r2SCAN+rVV10 gives BiCo₂O₆ (P-31m) (remark: doubtful: it includes the strain energy of another functional's geometry) a formation energy of -1.17 eV/atom.

DFT (LDA) gives Ti2RuNiBi2 (I-42d) (remark: doubtful: it includes the strain energy of another functional's geometry) a formation energy of -0.24 eV/atom.

MS0 gives ZnPd₄Ti₄ (I4/mmm) (remark: doubtful: it includes the strain energy of another functional's geometry) a formation energy of -0.55 eV/atom.

DFT-PBEsol predicts that TiMn₂Ag₂Se₆ (P-31m) has a formation energy of -0.45 eV/atom.

SevenNet-l3i5 (machine-learned potential) predicts that Ga₃AuSc₄ (P4/mmm) has a formation energy of -0.68 eV/atom.

SevenNet-l3i5 (machine-learned potential) gives RuPdFe₂Nb₁₂ (Fm-3) a formation energy of -0.10 eV/atom.

MACE-MPA-0 (machine-learned potential) predicts that FeNb₃Zr₂ (R-3m) (remark: doubtful: it relaxed to a cell whose proportions differ from the given one's by over 8%) has a formation energy of -0.02 eV/atom.

optB86b-vdW gives Ag4CdGe2S7 (Cc) (remark: doubtful: it includes the strain energy of another functional's geometry) a formation energy of -0.35 eV/atom.

TM predicts that AgAu₅ (P-62m) (remark: doubtful: it includes the strain energy of another functional's geometry) has a formation energy of -0.02 eV/atom.

PET-OMat-S (machine-learned potential) gives BiSn₄In₄Sb₃ (P-43m) a formation energy of 0.14 eV/atom.

DFT (LDA) predicts that Cu₃AgCo₃ (R3m) (remark: doubtful: it includes the strain energy of another functional's geometry) has a formation energy of 0.19 eV/atom.

DFT (LDA) gives HfSe₂ (R-3m) a formation energy of -1.31 eV/atom.

optPBE-vdW gives Cd5ZnO6 (C2/m) (remark: doubtful: it includes the strain energy of another functional's geometry) a formation energy of -1.20 eV/atom.

DFT-r2SCAN gives Au₂Ca₃Sr₄ (C2/m) a formation energy of -0.40 eV/atom.

r2SCAN+SOC predicts that Au₈Ir (I4/mmm) (remark: doubtful: it includes the strain energy of another functional's geometry) has a formation energy of 0.15 eV/atom.

SCAN+rVV10 gives NaMg2AlSeS3 (Cm) a formation energy of -1.50 eV/atom.

DFT (LDA) gives BaPb4Te2S3 (Imm2) (remark: doubtful: it includes the strain energy of another functional's geometry) a formation energy of -0.76 eV/atom.

r2SCAN+D3(BJ) predicts that ReW₃MoS₉Te (Cm) has a formation energy of -0.79 eV/atom.

DFT-HSE06 predicts that TiAlSiN (P6₃mc) (remark: doubtful: it includes the strain energy of another functional's geometry) has a formation energy of -0.38 eV/atom.

PET-MAD-S 1.6 (machine-learned potential) predicts that MgRh4Se8 (F-43m) has a formation energy of -0.57 eV/atom.

r2SCAN+SOC predicts that Zn₂Au₃Sr (P6/mmm) has a formation energy of -0.51 eV/atom.

DFT-r2SCAN predicts that WNb₃CN₃ (P3m1) has a formation energy of -1.00 eV/atom.

DFT-PBEsol predicts that TiFeAs (P-62m) has a formation energy of -0.76 eV/atom.

DFT-r2SCAN gives Hg₂Mg₂TeSe₃ (Pm) a formation energy of -0.76 eV/atom.

DFT (LDA) gives NbTaPtS₄Se₂ (Cm) a formation energy of -1.02 eV/atom.

MACE-MPA-0 (machine-learned potential) gives Al₆Cr₅ (Immm) (remark: not the ground state) a formation energy of 0.02 eV/atom.

DFT-PBEsol predicts that Ta4C2SbAs (P-6m2) has a formation energy of -0.53 eV/atom.

DFT-PBEsol gives SnInBr₃ (R3c) a formation energy of -0.81 eV/atom.

DFT (LDA) gives In₂MgP₂ (P6₃/mmc) (remark: doubtful: it includes the strain energy of another functional's geometry) a formation energy of -0.29 eV/atom.

DFT-PBEsol predicts that GaNi₂Hf₂Sb (I-42d) has a formation energy of -0.70 eV/atom.

DFT-r2SCAN predicts that zinc-blende BeO has a formation energy of -2.97 eV/atom. Measurements on BeO (hexagonal, P63mc) find a formation enthalpy of -610.9 kJ/mol (293 K).

DFT-HSE06 gives MgNiSi (Pnma) (remark: doubtful: it includes the strain energy of another functional's geometry) a formation energy of -0.43 eV/atom.